First-principles data

Compound; Space group; System; Functional; Remark; Substitution energy [eV]
wolframite-type MgMoO4; -; Si_O center (next to 1 Mg and 2 Mo), 1 in 16; vdW-DF-cx; doubtful: it includes the strain energy of another functional's geometry; 5.2
Pd7In; Fm-3m; Zn substituting for In, 1 in 4; r2SCAN+SOC; -; 0.6
In4Ga2N5As; P1; Pb_Ga center (4-fold site), 1 in 4; r²SCAN; -; 1.5
Ag2Cr2O7; C2/m; Nb substituting for Cr, 1 in 6; GGA-PBEsol; -; -1.4
IrAg2Zn8; Immm; Au substituting for Ag, 1 in 8; PET-OMAD-S (machine-learned potential); -; -0.5
TaCoSi; Pnma; Hf_Ta center, 1 in 8; r2SCAN+SOC; doubtful: it includes the strain energy of another functional's geometry; -0.3
PtS; P42/mmc; Bi substituting for Pt, 1 in 16; LDA; doubtful: it includes the strain energy of another functional's geometry; 1.3
theta-Al2O3; -; Mo_Al center (6-fold site), 1 in 12; LDA; doubtful: it includes the strain energy of another functional's geometry; 5.6
KCuF3; Pm-3m; Li substituting for Cu, 1 in 7; r²SCAN; -; -2.7
UO2F2; -; H substituting for F in a sheet, 1 in 14; SevenNet-0 (machine-learned potential); -; 5.0
CsSnSb; P3m1; Te substituting for Sb, 1 in 9; MACE-MPA-0 (machine-learned potential); -; -0.5
Nb2Ni9Cu; P4/mmm; Co_Cu center, 1 in 4; r²SCAN; -; 0.2
Ba4GeTeI2; P2/m; Si_Ge center, 1 in 4; MACE-MPA-0 (machine-learned potential); -; 0.5
InGaZnO4; R3m; Sc_Zn center, 1 in 4; revTPSS; doubtful: it includes the strain energy of another functional's geometry; -4.0
Y4AgSeS2; P2/m; Br substituting for S (site 2 of 2), 1 in 8; r2SCAN+SOC; doubtful: it includes the strain energy of another functional's geometry; 2.2
HfSb2; I4/mcm; Zr_Hf center, 1 in 8; HSE; -; -0.5
Mg2Ir5CuB2; P4/mbm; Pt_Ir center (4-fold site), 1 in 20; optPBE-vdW; -; -0.1
CaNi3Si2; P6/mmm; Zn_Si center, 1 in 12; r²SCAN; -; 0.8
TaMnB4; P6/mmm; Cr_Mn center, 1 in 8; SOGGA; doubtful: it includes the strain energy of another functional's geometry; -0.2
trigonal LiNbO3; -; La_Nb center, 1 in 8; mBEEF; doubtful: it includes the strain energy of another functional's geometry; 3.9
NiAg7; Fm-3m; Cd_Ag center (next to 12 Ag), 1 in 28; PET-OMAD-S (machine-learned potential); -; -0.2
In2AlP3; Pm; Ge_Al center (site 2 of 2), 1 in 4; vdW-DF-C09; doubtful: it includes the strain energy of another functional's geometry; 1.8
stannite Cu2CdSnSe4; I-42m; O substituting for Se, 1 in 16; HSE; doubtful: it includes the strain energy of another functional's geometry; 0.0
CuHg2InS4; Pmn21; Ni_Cu center, 1 in 4; r2SCAN+rVV10; -; 0.5